Computed values

| crystal | symmetry | system | functional | result |
|---|---|---|---|---|
| face-centered cubic Ar | - | - | HSE06+D3 | volume per atom 42.5 Å^3/atom |
| orthorhombic FePt2Zn | Pmmm | ++− spin pattern | AM05 | mean density of states in a window of roughly ±0.4 eV centred on EF 0.827 states/eV per atom; DOS spin polarization near EF -10.23 %; largest atomic spin magnetic moment 2.949 μB; energy referenced to the calculation started from parallel spins 100.6 meV per Fe atom |